Simulation summary

At the LAK on r²SCAN geometries level, a metal with a share of the trapped electrons at an O vacancy (charge 0) in InGaZnO₄ in a low-density amorphous state at 5.24 g/cm³ (remark: such values missed their lab check; a learned potential made the glass; some sites aren't minima in HSE06; some sites include a lasting rearrangement of the glass) shows an average absolute value of e²qQ/h (C_Q) for ⁷¹Ga at 24 such sites occupied by gallium of 21.2 MHz, an absolute ⁷¹Ga C_Q (lowest of 24 sites where that metal is Ga) of 9.8 MHz, a largest magnitude of the ⁷¹Ga quadrupole coupling constant C_Q over 24 sites where the metal is Ga of 37.8 MHz and a SD (1σ) of absolute ⁷¹Ga C_Q values (24 Ga sites) of 7.5 MHz.